First-principles data

We ran r²SCAN on Ge on Al's site next to a vacancy of N in wurtzite AlN in P63mc (charge -2) and found that its Bader charge of N (one atom 2.0 Å from the defect's centre) is -2.19 e, its Bader charge of N (one atom 2.3 Å from the defect's centre) is -2.27 e, its Bader charge of N (one atom 2.6 Å from the defect's centre) is -2.33 e, its Bader charge of Al (mean over 3 atoms 2.7 Å from the defect's centre) is 2.29 e, its Bader charge of Al (one atom 2.9 Å from the defect's centre) is 2.42 e and its Bader charge of Al (mean over 3 atoms 3.1 Å from the defect's centre) is 2.41 e. We ran r²SCAN on r²SCAN+rVV10 geometries on a surface N atom (bonded to 3 Si; 2.0 Å below the adsorbate-free surface's top heavy atom) beside reacted aniline (split into C6H6N (on Si) and H (on N)) on clean β-Si3N4(10-10) surface (coverage 0.76 per nm²) (remark: other products may be lower) and found that its Bader charge of N (ground state) is -2.32 e and its Bader charge of N (with the core hole, counting its charge) is -1.74 e.